Relaxed structures from a DFT study of As on Ga's site near the interface of Al2O3 on In0.5Ga0.5As(110)

They can include metastable forms and reference structures, such as a clean host or a free molecule. Learned potentials proposed many of the starting structures, and made any amorphous part.

A periodic cell (Al60As55Ga29H4In24O90, charge +1, net moment 1 μB), relaxed in r2SCAN:
262
Lattice="11.849 0 0 0 12.4576 0 0.4713 -0.3127 30.4117" pbc="T T T"
As 1.571 3.942 0.211
As 7.606 7.802 0.219
As 1.625 8.036 0.193
As 1.577 12.175 0.347
Ga 3.051 5.974 0.521
As 7.634 3.863 0.639
As 9.125 5.823 0.602
Ga 9.068 1.717 0.676
Ga 9.009 9.849 0.653
As 7.712 12.063 0.792
Ga 2.631 1.86 0.888
Ga 2.717 10.082 0.914
H 8.494 12.043 2.088
In 0.203 3.873 2.442
In 6.114 7.929 2.421
In 0.214 7.98 2.393
In 0.137 12.12 2.537
As 4.346 1.85 2.65
As 4.375 5.975 2.626
As 4.445 9.992 2.637
As 10.441 1.791 2.69
In 5.944 3.914 2.669
As 10.38 5.916 2.711
As 10.412 10.011 2.653
In 5.813 12.18 2.694
As 1.666 3.886 4.647
As 1.663 7.986 4.616
As 7.576 8.017 4.62
Ga 3.004 1.798 4.738
Ga 8.956 1.781 4.704
As 7.599 3.857 4.701
Ga 3.069 5.949 4.698
Ga 8.93 5.954 4.746
Ga 3.044 10.051 4.703
Ga 8.947 10.081 4.662
As 1.69 12.143 4.667
As 7.558 12.172 4.684
In 11.909 3.869 6.715
In 5.995 8.015 6.718
In 11.906 8.03 6.68
As 10.309 10.107 6.721
In 11.924 12.168 6.726
As 4.389 1.797 6.794
As 10.323 1.784 6.776
In 6.002 3.862 6.784
As 4.405 5.936 6.767
As 10.322 5.947 6.78
As 4.403 10.092 6.768
In 5.99 12.181 6.785
Ga 2.999 1.816 8.843
As 1.632 3.883 8.822
Ga 3.007 5.955 8.796
Ga 8.957 5.959 8.845
As 1.648 8.036 8.769
As 7.599 8.032 8.8
Ga 3.015 10.108 8.814
Ga 8.951 10.115 8.783
As 1.653 12.187 8.822
Ga 8.963 1.8 8.86
As 7.606 3.873 8.862
As 7.593 12.19 8.857
As 4.408 5.952 10.829
In 11.906 8.047 10.846
As 10.302 10.129 10.845
As 4.367 1.822 10.916
In 5.988 3.871 10.922
In 11.905 3.882 10.923
As 10.311 5.963 10.923
In 5.991 8.031 10.867
As 4.411 10.112 10.86
In 5.963 12.219 10.909
In 11.917 12.199 10.903
As 10.298 1.808 10.973
Ga 8.847 10.173 12.834
Ga 3.079 5.965 12.88
As 1.708 8.037 12.882
Ga 3.083 10.108 12.928
Ga 3.05 1.838 13.011
Ga 8.898 1.829 13.043
As 1.693 3.907 12.983
Ga 8.902 5.962 12.96
As 7.559 8.05 12.967
As 1.728 12.186 12.952
As 7.491 12.24 13.041
As 7.53 3.904 13.054
In 11.807 8.056 14.809
As 10.269 10.134 14.787
In 11.877 12.174 14.916
As 10.303 5.94 14.986
As 4.359 6.008 14.99
As 4.4 10.11 15.04
As 10.425 1.845 15.061
In 12 3.949 15.095
In 6 8.041 15.079
As 4.39 1.878 15.155
In 5.987 3.928 15.197
In 5.982 12.226 15.242
Ga 2.575 6.354 16.656
Ga 2.679 9.941 16.79
Ga 8.983 10.076 16.852
Ga 2.792 1.999 17.03
As 1.637 12.246 16.991
As 7.902 -0.168 17.085
As 7.929 3.716 17.092
Ga 9.02 5.937 17.089
As 1.032 8.165 17.099
As 7.583 7.973 17.205
As 1.503 4.2 17.333
Ga 9.718 1.825 17.439
O 3.578 6.753 18.232
H 3.456 9.56 18.21
O 10.39 10.092 18.236
H 7.227 3.784 18.433
O 10.879 2.964 18.502
O 3.424 1.56 18.9
O 9.983 5.637 18.872
O 10.463 0.634 18.963
O 5.001 4.227 19.098
Al 11.043 11.479 19.119
Al 11.394 4.59 19.168
Al 2.147 0.245 19.321
Al 3.886 8.108 19.35
Al 3.846 5.484 19.396
O 5.296 9.217 19.525
Al 7.096 8.59 19.613
O 8.098 10.036 19.619
Al 9.802 9.249 19.705
O 0.813 11.316 19.777
O 8.826 7.819 19.871
Al 11.198 1.965 19.993
Al 4.042 2.849 19.96
O 6.324 11.781 19.95
O 2.816 4.267 20.214
O 3.27 11.376 20.169
O 1.131 1.489 20.261
Al 9.02 6.182 20.266
O 2.31 8.475 20.28
Al 4.957 10.773 20.309
O 5.962 2.46 20.393
Al 6.266 4.181 20.356
O 0.697 5.812 20.381
O 4.577 6.763 20.403
O 7.368 5.551 20.498
Al 1.944 10.21 20.505
O 11.34 8.697 20.63
Al 6.357 0.842 20.749
O 10.117 10.9 20.7
Al 8.18 11.349 20.73
O 10.949 3.737 20.777
Al 0.819 7.523 20.861
O 8.095 0.687 21.07
O 6.766 8.101 21.378
Al 1.694 4.766 21.49
Al 5.928 6.512 21.545
O 3.578 2.292 21.644
O 10.681 1.315 21.66
Al 1.89 1.938 21.783
O 5.429 4.693 21.848
O 9.845 6.085 21.877
Al 11.242 10.103 21.929
O 5.272 0.549 22.04
O 1.255 10.098 22.124
O 5.056 10.339 22.061
Al 9.03 1.57 22.23
Al 10.216 4.359 22.268
O 7.806 10.651 22.349
O 1.167 3.35 22.503
Al 6.521 9.4 22.533
O 8.756 3.297 22.622
O 2.65 5.594 22.706
O 0.599 7.204 22.679
O 1.446 0.647 22.938
Al 11.495 0.572 23.041
Al 4.851 2.113 22.979
Al 10.666 7.296 23.013
O 5.211 6.761 23.127
O 10.474 9.03 23.14
O 11.059 11.394 23.231
Al 4.799 11.743 23.204
Al 4.354 5.188 23.318
O 8.969 0.602 23.705
O 11.161 4.546 23.726
Al 2.025 9.808 23.683
O 2.917 8.314 23.817
O 6.472 2.101 23.877
Al 1.982 6.76 23.924
Al 7.99 11.55 23.915
O 4.308 3.565 24.012
O 4.113 0.869 24.119
Al 7.603 3.443 24.14
O 3.295 11.008 24.092
O 6.196 8.878 24.159
O 6.29 11.828 24.158
O 11.209 1.713 24.346
Al 0.487 3.158 24.29
Al 4.561 7.797 24.38
Al 2.375 0.755 24.453
Al 10.752 10.205 24.549
O 10.159 6.862 24.632
O 6.912 4.886 24.696
O 0.74 9.89 24.847
O 2.096 2.414 24.933
O 3.641 6.167 24.897
O 8.899 10.431 24.897
Al 9.537 1.436 25.241
Al 6.009 0.78 25.284
Al 11.252 5.479 25.296
O 8.843 3.075 25.367
O 0.931 6.539 25.407
Al 3.725 2.976 25.566
O 7.739 0.61 25.949
O 12.106 3.975 25.852
Al 6.6 8.657 25.882
Al 3.407 11.206 25.91
O 2.112 -0.037 25.99
O 7.555 7.157 26.094
O 4.86 8.337 26.087
Al 9.31 7.167 26.174
O 5.006 1.946 26.326
Al 6.865 5.469 26.328
O 10.822 10.573 26.308
O 4.996 11.685 26.29
Al 3.793 5.777 26.643
O 3.011 4.148 26.731
Al 0.731 10.194 26.675
Al 9.019 10.302 26.714
O 10.196 5.753 26.779
O 2.599 9.919 26.763
O 10.131 1.565 26.884
O 7.172 9.993 26.884
O 5.381 5.615 27.103
Al 9.033 3.244 27.172
Al 1.331 3.829 27.243
Al 1.183 6.985 27.186
O 9.515 8.597 27.169
O 2.92 7.143 27.416
O 0.434 8.567 27.448
O 7.746 4.474 27.541
Al 3.768 8.737 27.459
Al 1.788 0.501 27.738
Al 7.943 0.5 27.713
Al 5.801 10.895 27.674
O 0.964 2.126 27.796
O 0.535 11.666 27.917
O 0.785 5.395 27.96
O 9.102 11.629 27.955
Al 4.957 1.354 28.081
O 6.307 0.036 28.3
O 3.387 0.694 28.302
Al 11.107 2.023 28.265
O 8.077 2.145 28.256
O 10.435 3.665 28.326
Al 10.799 8.545 28.439
O 4.787 9.723 28.439
Al 10.879 5.412 28.458
Al 10.757 11.641 28.748
Al 6.965 3.437 28.853
O 5.436 2.719 28.999
O 10.823 6.999 29.102
O 10.707 0.841 29.514
O 10.62 9.987 29.452
H 4.598 5.642 29.795

A periodic cell (Al60As55Ga29H4In24O90, charge +2), relaxed in r2SCAN:
262
Lattice="11.849 0 0 0 12.4576 0 0.4713 -0.3127 30.4117" pbc="T T T"
As 1.56 3.939 0.214
As 7.601 7.802 0.216
As 1.628 8.024 0.207
As 1.571 12.164 0.351
Ga 3.05 5.952 0.521
As 7.63 3.866 0.635
As 9.118 5.825 0.607
Ga 9.006 9.849 0.642
Ga 9.065 1.718 0.663
As 7.713 12.064 0.791
Ga 2.624 1.854 0.871
Ga 2.715 10.076 0.909
H 8.497 12.046 2.087
In 0.193 3.875 2.442
In 6.112 7.929 2.413
In 0.205 7.98 2.393
In 0.132 12.118 2.535
As 4.339 1.851 2.643
As 4.37 5.979 2.627
As 4.443 9.996 2.638
As 10.436 1.794 2.686
In 5.94 3.911 2.657
As 10.37 5.921 2.716
As 10.403 10.014 2.652
In 5.812 12.183 2.681
As 1.661 3.889 4.644
As 1.659 7.992 4.616
As 7.57 8.022 4.617
Ga 3.001 1.798 4.73
Ga 8.952 1.781 4.696
As 7.59 3.862 4.694
Ga 3.064 5.948 4.697
Ga 8.923 5.953 4.746
Ga 3.041 10.052 4.698
Ga 8.943 10.082 4.66
As 1.683 12.147 4.668
As 7.552 12.176 4.68
In 11.906 3.877 6.712
In 5.995 8.02 6.716
In 11.906 8.038 6.68
As 10.303 10.117 6.723
In 11.922 12.174 6.726
As 4.384 1.806 6.787
As 10.317 1.795 6.77
In 5.999 3.868 6.777
As 4.401 5.948 6.765
As 10.315 5.96 6.779
As 4.4 10.101 6.765
In 5.986 12.188 6.779
Ga 2.998 1.819 8.84
As 1.633 3.89 8.815
Ga 3.01 5.957 8.799
Ga 8.959 5.961 8.847
As 1.648 8.042 8.767
As 7.595 8.039 8.8
Ga 3.017 10.108 8.813
Ga 8.95 10.117 8.787
As 1.652 12.193 8.818
As 7.591 12.198 8.85
Ga 8.961 1.805 8.856
As 7.599 3.883 8.856
As 4.401 5.968 10.837
In 11.914 8.052 10.849
As 10.307 10.137 10.844
As 4.364 1.836 10.911
In 5.989 3.88 10.923
In 11.911 3.889 10.92
As 10.315 5.973 10.92
In 5.994 8.039 10.873
As 4.41 10.125 10.858
In 5.961 12.23 10.906
In 11.923 12.202 10.906
As 10.307 1.817 10.956
Ga 8.855 10.165 12.841
Ga 3.076 5.964 12.897
As 1.705 8.052 12.888
Ga 3.095 10.114 12.937
Ga 3.061 1.838 13.018
Ga 8.911 1.832 13.032
As 1.694 3.905 12.98
As 7.536 3.908 13.046
Ga 8.91 5.962 12.959
As 7.563 8.051 12.967
As 1.732 12.193 12.95
As 7.508 12.244 13.017
In 11.802 8.067 14.823
As 10.262 10.159 14.801
In 11.892 12.175 14.932
As 10.435 1.842 15.043
As 4.364 6.016 14.994
As 10.304 5.952 14.986
As 4.426 10.13 15.033
As 4.41 1.884 15.147
In 11.996 3.956 15.099
In 6.007 8.047 15.082
In 6.001 3.936 15.195
In 6.026 12.244 15.252
Ga 2.576 6.347 16.665
Ga 2.704 9.947 16.785
Ga 8.972 10.085 16.884
Ga 2.81 2 17.029
As 1.668 12.249 16.979
As 7.919 -0.158 17.092
As 7.939 3.718 17.077
Ga 9.023 5.939 17.095
As 1.048 8.179 17.095
As 7.583 7.975 17.205
As 1.504 4.194 17.327
Ga 9.716 1.803 17.439
O 3.574 6.748 18.239
H 3.479 9.557 18.193
O 10.39 10.085 18.243
H 7.214 3.778 18.404
O 10.874 2.956 18.495
O 3.427 1.56 18.893
O 9.984 5.634 18.866
O 10.472 0.626 18.958
O 5.007 4.224 19.099
Al 11.039 11.469 19.136
Al 11.391 4.582 19.17
Al 2.149 0.242 19.321
Al 3.853 5.48 19.403
Al 3.89 8.101 19.36
O 5.297 9.213 19.529
Al 7.095 8.587 19.622
O 8.102 10.03 19.628
Al 9.802 9.24 19.715
O 0.819 11.312 19.763
O 8.823 7.81 19.86
Al 11.198 1.959 19.992
Al 4.046 2.845 19.96
O 6.328 11.777 19.953
O 2.818 4.263 20.209
O 3.271 11.374 20.167
O 1.132 1.485 20.257
Al 9.02 6.176 20.265
O 2.31 8.474 20.276
Al 4.958 10.771 20.314
O 5.964 2.456 20.391
Al 6.268 4.177 20.365
O 0.697 5.805 20.376
O 4.584 6.76 20.406
O 7.37 5.544 20.496
Al 1.944 10.209 20.507
O 11.337 8.69 20.634
O 10.12 10.896 20.706
Al 8.177 11.346 20.735
Al 6.359 0.838 20.752
O 10.943 3.731 20.771
Al 0.819 7.517 20.861
O 8.097 0.684 21.07
O 6.771 8.098 21.383
Al 1.697 4.762 21.488
O 3.579 2.287 21.641
Al 5.933 6.508 21.552
O 10.682 1.31 21.658
Al 1.89 1.933 21.782
O 5.432 4.69 21.853
O 9.847 6.082 21.872
Al 11.241 10.098 21.939
O 5.273 0.545 22.041
O 1.253 10.098 22.124
O 5.056 10.335 22.063
Al 9.031 1.567 22.232
Al 10.215 4.354 22.266
O 7.806 10.65 22.354
O 1.166 3.346 22.497
Al 6.522 9.398 22.538
O 8.754 3.294 22.622
O 2.653 5.592 22.703
O 0.6 7.2 22.676
O 1.445 0.645 22.937
Al 11.495 0.569 23.042
Al 4.85 2.11 22.98
Al 10.666 7.292 23.011
O 5.211 6.76 23.129
O 10.474 9.027 23.147
O 11.058 11.391 23.237
Al 4.799 11.74 23.206
Al 4.356 5.186 23.323
O 8.967 0.6 23.708
O 11.162 4.543 23.72
Al 2.022 9.806 23.685
O 2.916 8.312 23.817
O 6.47 2.099 23.879
Al 1.983 6.757 23.92
Al 7.988 11.55 23.921
O 4.305 3.562 24.012
O 4.113 0.867 24.121
Al 7.6 3.442 24.141
O 3.292 11.006 24.093
O 6.194 8.877 24.162
O 6.287 11.825 24.164
O 11.208 1.712 24.345
Al 0.486 3.156 24.287
Al 4.56 7.798 24.381
Al 2.375 0.754 24.453
O 10.154 6.856 24.627
Al 10.75 10.204 24.558
O 6.903 4.881 24.697
O 2.093 2.413 24.934
O 3.642 6.166 24.899
O 0.739 9.889 24.852
O 8.899 10.431 24.904
Al 9.538 1.438 25.24
Al 6.006 0.78 25.285
Al 11.248 5.477 25.289
O 8.841 3.076 25.367
O 0.929 6.537 25.401
Al 3.723 2.974 25.565
O 12.1 3.974 25.848
Al 6.598 8.655 25.885
Al 3.405 11.201 25.909
O 2.116 -0.035 25.993
O 7.735 0.61 25.951
O 7.552 7.154 26.093
O 4.858 8.336 26.089
Al 9.306 7.164 26.168
O 5.001 1.943 26.331
Al 6.86 5.468 26.328
O 10.822 10.569 26.321
O 4.99 11.683 26.299
Al 3.794 5.776 26.644
O 3.011 4.148 26.73
Al 0.732 10.19 26.68
Al 9.014 10.298 26.72
O 10.196 5.753 26.775
O 2.598 9.916 26.767
O 10.13 1.566 26.886
O 7.168 9.99 26.891
O 5.38 5.613 27.113
Al 9.03 3.242 27.172
Al 1.33 3.83 27.233
Al 1.186 6.982 27.174
O 9.512 8.591 27.17
O 2.92 7.141 27.419
O 7.744 4.472 27.541
O 0.435 8.559 27.454
Al 3.768 8.735 27.46
Al 1.788 0.506 27.733
Al 7.936 0.498 27.715
Al 5.796 10.891 27.681
O 0.963 2.131 27.798
O 0.538 11.669 27.923
O 0.786 5.395 27.956
O 9.097 11.628 27.959
Al 4.951 1.35 28.085
O 6.303 0.034 28.308
O 3.378 0.701 28.323
Al 11.106 2.025 28.264
O 8.075 2.143 28.26
O 10.431 3.667 28.331
Al 10.881 5.412 28.445
Al 10.795 8.536 28.437
O 4.782 9.719 28.449
Al 10.755 11.639 28.739
Al 6.958 3.435 28.846
O 5.431 2.715 29.008
O 10.813 6.992 29.111
O 10.706 0.841 29.515
O 10.617 9.982 29.451
H 4.596 5.64 29.796

A periodic cell (Al60As55Ga29H4In24O90), relaxed in r2SCAN:
262
Lattice="11.849 0 0 0 12.4576 0 0.4713 -0.3127 30.4117" pbc="T T T"
As 1.676 3.938 0.196
As 7.692 7.821 0.153
As 1.722 8.045 0.183
As 1.673 12.221 0.313
As 9.184 5.836 0.507
Ga 3.142 5.974 0.506
As 7.708 3.861 0.589
Ga 9.13 1.684 0.652
Ga 9.082 9.858 0.653
Ga 2.815 10.116 0.822
As 7.763 12.052 0.804
Ga 2.76 1.89 0.884
H 8.549 12.047 2.099
In 0.305 3.882 2.412
In 0.31 8.014 2.375
In 6.195 7.963 2.393
In 0.232 12.153 2.501
As 4.459 1.891 2.649
As 10.47 5.934 2.615
As 4.465 6.008 2.609
As 4.521 10.024 2.576
As 10.501 10.041 2.634
As 10.519 1.815 2.651
In 6.052 3.962 2.659
In 5.889 12.203 2.718
As 1.746 3.941 4.629
As 1.74 8.032 4.602
As 7.67 8.07 4.578
As 1.777 12.196 4.634
Ga 9.048 1.828 4.676
Ga 3.093 1.857 4.726
As 7.693 3.908 4.685
Ga 3.155 6.002 4.685
Ga 9.022 6.002 4.685
Ga 3.126 10.096 4.654
Ga 9.042 10.135 4.652
As 7.648 12.22 4.683
As 10.409 1.856 6.74
In 0.147 3.942 6.707
As 4.488 6.012 6.749
As 10.402 6.018 6.733
In 0.142 8.099 6.681
In 6.085 8.085 6.688
As 4.486 10.16 6.71
As 10.397 10.18 6.71
In 0.166 12.243 6.705
As 4.472 1.87 6.78
In 6.085 3.938 6.77
In 6.073 12.251 6.784
Ga 3.088 1.909 8.844
Ga 9.046 1.895 8.828
As 1.721 3.979 8.805
As 7.681 3.967 8.842
Ga 3.092 6.052 8.791
Ga 9.039 6.05 8.821
As 1.727 8.128 8.765
As 7.681 8.124 8.771
Ga 3.101 10.198 8.763
Ga 9.034 10.21 8.779
As 1.739 12.279 8.795
As 7.672 12.285 8.847
As 4.475 6.071 10.827
In 6.071 8.141 10.849
As 4.495 10.228 10.788
As 10.377 10.238 10.839
As 4.447 1.936 10.92
As 10.383 1.931 10.914
In 6.068 3.995 10.92
In 11.993 3.995 10.911
As 10.395 6.076 10.901
In 11.989 8.163 10.862
In 6.048 12.334 10.917
In 11.989 12.314 10.879
Ga 8.921 10.294 12.843
Ga 3.124 6.106 12.883
As 1.768 8.19 12.907
Ga 3.166 10.256 12.855
As 1.771 12.307 12.934
As 7.598 -0.072 13.015
Ga 3.119 1.946 13.029
Ga 8.992 1.971 12.993
As 1.77 4.032 12.973
As 7.619 4.05 13.034
Ga 9.006 6.112 12.971
As 7.625 8.171 12.952
As 10.268 10.261 14.847
In 11.859 -0.145 14.871
In 11.939 8.29 14.93
As 4.576 10.357 14.864
As 10.462 2.014 14.999
As 4.387 6.135 14.991
As 10.423 6.141 15.013
In 6.009 8.186 15.042
In 12.041 4.077 15.062
As 4.458 1.98 15.16
In 6.017 4.06 15.153
In 6.222 -0.035 15.3
Ga 2.615 6.48 16.687
Ga 3.016 10.324 16.724
As 1.628 -0.062 16.91
Ga 8.906 10.268 16.902
Ga 2.8 2.071 17.018
As 7.925 3.825 17.012
Ga 9.004 6.029 17.035
As 1.37 8.507 17.132
As 7.564 8.069 17.174
Ga 9.609 1.751 17.335
As 1.499 4.295 17.337
As 7.799 -0.026 17.416
H 3.977 10.44 17.974
H 7.159 3.964 18.314
O 3.576 6.691 18.328
O 10.315 10.024 18.266
O 10.804 2.881 18.458
O 3.383 1.504 18.902
O 9.949 5.599 18.867
O 10.458 0.545 18.982
O 4.947 4.128 19.139
Al 11.316 4.495 19.112
Al 10.956 11.392 19.174
Al 2.083 0.19 19.276
Al 3.757 5.343 19.416
Al 3.835 7.901 19.579
Al 7.018 8.479 19.618
O 5.15 9.066 19.563
Al 9.716 9.153 19.711
O 8.017 9.917 19.663
O 0.764 11.24 19.705
O 8.741 7.714 19.882
Al 11.141 1.882 19.956
Al 3.998 2.745 19.994
O 6.24 11.627 20.04
O 3.177 11.323 20.224
O 1.078 1.416 20.252
O 2.745 4.148 20.258
Al 8.975 6.083 20.271
O 2.268 8.416 20.347
Al 4.838 10.659 20.298
O 5.914 2.363 20.405
Al 6.213 4.08 20.395
O 0.677 5.768 20.435
O 7.319 5.446 20.537
O 4.478 6.559 20.542
Al 1.852 10.158 20.508
Al 6.291 0.735 20.734
O 10.896 3.673 20.748
O 11.263 8.603 20.658
O 10.041 10.802 20.726
Al 8.069 11.253 20.734
Al 0.756 7.455 20.943
O 8.021 0.585 21.088
O 6.67 7.992 21.395
Al 1.627 4.688 21.522
Al 5.897 6.376 21.623
O 10.626 1.252 21.656
O 3.523 2.204 21.676
Al 1.831 1.852 21.773
O 5.408 4.561 21.92
O 9.787 6.003 21.895
Al 11.142 10.003 21.956
O 5.221 0.483 22.054
O 1.158 10.029 22.124
O 4.969 10.237 22.068
Al 8.971 1.481 22.223
Al 10.176 4.272 22.261
O 7.738 10.539 22.367
O 1.096 3.252 22.508
Al 6.436 9.306 22.546
O 8.711 3.211 22.625
O 2.554 5.505 22.773
O 0.523 7.142 22.755
O 1.387 0.564 22.936
Al 11.434 0.488 23.027
Al 4.812 2.042 22.99
Al 10.588 7.2 23.063
O 5.15 6.649 23.192
O 10.399 8.939 23.188
O 10.964 11.318 23.234
Al 4.748 11.664 23.187
Al 4.26 5.099 23.352
O 8.901 0.516 23.703
O 11.109 4.472 23.729
Al 1.963 9.744 23.674
O 2.833 8.238 23.849
O 6.428 2.023 23.894
Al 7.931 11.457 23.911
O 4.26 3.482 24.037
Al 1.884 6.676 24.029
O 4.071 0.804 24.15
Al 7.562 3.364 24.143
O 3.24 10.948 24.071
O 6.111 8.79 24.182
O 6.232 11.743 24.152
O 11.15 1.62 24.341
Al 0.421 3.068 24.277
Al 2.322 0.681 24.446
Al 4.471 7.708 24.416
Al 10.686 10.143 24.571
O 6.887 4.807 24.715
O 10.072 6.751 24.675
O 0.681 9.891 24.831
O 2.042 2.335 24.948
O 3.533 6.1 24.942
O 8.833 10.349 24.918
Al 9.481 1.339 25.233
Al 5.967 0.695 25.282
Al 11.194 5.382 25.334
O 8.796 2.981 25.376
O 0.828 6.451 25.52
Al 3.699 2.871 25.576
O 12.021 3.85 25.85
Al 6.52 8.559 25.904
Al 3.388 11.149 25.883
O 2.073 -0.113 25.986
O 7.69 0.511 25.951
O 7.486 7.07 26.14
O 4.782 8.24 26.124
Al 9.241 7.046 26.218
O 5.003 1.875 26.347
Al 6.775 5.384 26.341
O 10.759 10.519 26.335
O 4.973 11.61 26.292
Al 0.722 10.195 26.639
O 2.987 4.034 26.732
Al 3.672 5.71 26.687
O 2.584 9.879 26.735
Al 8.95 10.209 26.727
O 10.101 5.605 26.822
O 10.076 1.426 26.878
O 7.109 9.887 26.911
O 5.283 5.541 27.096
Al 8.97 3.174 27.171
Al 1.312 3.68 27.177
O 9.48 8.498 27.191
O 0.466 8.63 27.415
O 7.662 4.385 27.549
Al 0.998 6.905 27.469
O 2.798 7.063 27.492
Al 3.667 8.658 27.481
Al 1.774 0.421 27.743
Al 7.9 0.411 27.71
Al 5.74 10.806 27.69
O 0.933 2.023 27.795
O 0.508 11.616 27.905
O 0.791 5.14 28.004
O 9.035 11.528 27.978
Al 4.946 1.274 28.09
Al 11.072 1.916 28.221
O 6.271 -0.058 28.318
O 3.376 0.623 28.272
O 8.021 2.058 28.25
O 10.367 3.531 28.336
Al 10.835 8.543 28.366
Al 10.888 5.252 28.47
O 4.708 9.648 28.461
Al 10.72 11.573 28.691
O 11.256 6.939 28.781
Al 6.924 3.35 28.866
O 5.407 2.613 29.064
O 10.634 9.934 29.436
O 10.697 0.755 29.492
H 4.703 5.649 29.791
